Simulation summary

- La2RuAgIn (P21/m): DFT-r2SCAN Ag 4d PDOS per atom integrated over occupied states 9.7, centroid of the occupied Ag 4d PDOS (EF = 0) -5.08 eV, In 5s PDOS per atom integrated over occupied states 1.2, centroid of the occupied In 5s PDOS (EF = 0) -5.62 eV, In 5p PDOS per atom integrated over occupied states 2.1, centroid of the occupied In 5p PDOS (EF = 0) -2.42 eV
- CaYbAsBr (R3m): r2SCAN+rVV10 DOS at the Fermi level 0.37 per eV per atom
- monoclinic Br₈Na₂PuU (P2/m): r2SCAN+U sodium electric field gradient (Vzz) 0.61 ×10²¹ V/m², quadrupole asymmetry parameter for sodium 0.25, Na NQCC (absolute value) 1.52 MHz, position of the highest-frequency peak in the sodium NQR spectrum 0.769 MHz
- La3Pt2Sn4 (C2/m): DFT-r2SCAN 450 nm reflectance 44 %, 550 nm reflectance 43 %, 633 nm reflectance 46 %, 650 nm reflectance 46 %
- ZrTi3 (Pmmn): DFT-r2SCAN shear elastic modulus 44.7 GPa, modulus of elasticity in tension 118 GPa, ν 0.32, density 5.17 g cm⁻³, incompressibility K 109 GPa, universal anisotropy index (5G_V/GR + KV/KR − 6) 0.05
- tetragonal Sb₂ScV₂Zr (I4mm): DFT-r2SCAN imaginary part of the dielectric constant due to interband transitions at 3 eV 11, imaginary part of the dielectric constant due to interband transitions at 5 eV 9.1
- monoclinic Rh₄Zn₃Zr₂ (C2/m): DFT-r2SCAN 450 nm reflectance 47 %, 550 nm reflectance 51 %, 633 nm reflectance 53 %, 650 nm reflectance 53 %
- rhombohedral CoFe₆Ge (R3̄m): DFT-r2SCAN imaginary part of the dielectric constant due to interband transitions at 0.5 eV 48, imaginary part of the dielectric constant due to interband transitions at 0.75 eV 42, imaginary part of the dielectric constant due to interband transitions at 1 eV 40, imaginary part of the dielectric constant due to interband transitions at 1.25 eV 34, imaginary part of the dielectric constant due to interband transitions at 1.5 eV 22, imaginary part of the dielectric constant due to interband transitions at 2 eV 19
- tetragonal NiPRu (P4/nmm): DFT-r2SCAN imaginary part of the dielectric constant due to interband transitions at 3 eV 14, imaginary part of the dielectric constant due to interband transitions at 5 eV 11
- tetragonal CrMgPd₁₄ (P4/mmm): DFT-r2SCAN V/N 14.9 Å³ per atom
- VFe3Ni4 (I4/mmm): DFT-r2SCAN (remark: metallic, and in good metals electrons carry most of the heat) bulk-to-shear modulus ratio 1.98, longitudinal elastic wave velocity (vl) 6.21 km/s, transverse sound velocity 3.41 km/s, mean sound velocity vm 3.80 km/s, ΘD 505 K, lower limit of lattice thermal conductivity 1.4 W/(m·K)
- orthorhombic ordered Zr₀.₁₈₇₅Ti₀.₈₁₂₅ (Amm2): DFT-r2SCAN C_abs/V of a small sphere in water (400–700 nm) 12 μm²/μm³, C_abs/V of a small sphere in water (700–1350 nm) 3.8 μm²/μm³
- monoclinic HoMoO₆Sr₂ (P2₁/c): r2SCAN+U shear elastic modulus 72.5 GPa, modulus of elasticity in tension 187 GPa, ν 0.29, density 6.39 g cm⁻³, incompressibility K 150 GPa, universal anisotropy index (5G_V/GR + KV/KR − 6) 0.26
- tetragonal AlO₆PtTa (P4₂nm): DFT-r2SCAN ab-plane effective electron mass 0.50 mₑ, me*[001] 0.97 mₑ
- orthorhombic Ni₁₀ScY (Pmmm): DFT-r2SCAN elastic tensor component C44 74.3 GPa, elastic tensor component C55 75.4 GPa, elastic tensor component C66 78.6 GPa
- orthorhombic AsH₂PuRu (Cmcm): DFT-r2SCAN DOS at the Fermi level 0.51 per eV per atom
- monoclinic C₄H₁₄Ga₂N₂Se₅ (C2/c): DFT-HSE06 calculated band gap 2.67 eV
- orthorhombic BaGeO₄Pb (P2₁2₁2₁): DFT-r2SCAN incompressibility 53 GPa
- La4Mg7Ge6 (C2/m): DFT-r2SCAN E_form -0.67 eV/atom
- cubic NOSi₂Sr₆ (Fm3̄m): r2SCAN+rVV10 unscreened plasma energy of the conduction electrons 2.30 eV, lowest plasmon energy ħω_pl 5.71 eV, solar absorptivity of the opaque material 72 %, visible transmittance T_vis at a film thickness of 10 nm 60 %, average imaginary part of the interband relative permittivity (800–2500 nm) 2.9
- ScZrS3 (P-6c2): DFT-r2SCAN DOS at the Fermi level 0.22 per eV per atom
- Cu8Zn (I4/mmm): DFT-r2SCAN zinc electric field gradient (Vzz) -0.10 ×10²¹ V/m², quadrupole asymmetry parameter for zinc 0.00, Zn NQCC (absolute value) 0.296 MHz, position of the highest-frequency peak in the zinc NQR spectrum 0.089 MHz
- C9H13ClNO2P (P-1): r2SCAN+rVV10 n-type DOS effective mass 14 mₑ, CB effective density of states at room temperature 1.3e+21 cm^-3, energy separation to the next conduction band 0.16 eV, hole mass 11 mₑ, hole DOS effective mass 9.4 mₑ, effective density of states in the valence band at room temperature 7.2e+20 cm^-3
- monoclinic Cd₂Na₃O₆U (C2/m): r2SCAN+U calculated minimum direct band gap 1.97 eV, calculated Eg^SOC 1.82 eV